First-principles data

K4O5Re in I4 by DFT-r2SCAN -> net magnetic moment 0.10 μB per atom
Co7Hf in P4/mmm by DFT-r2SCAN -> net magnetic moment 1.30 μB per atom [expt.: Co7Hf (hexagonal): saturation moment per atom = 0.997 μB]
Mn3O16P4Sn in Pm by r2SCAN+U -> net magnetic moment 0.00 μB per atom
NTi2ZnZr in P4/mmm by DFT-r2SCAN -> net magnetic moment 0.20 μB per atom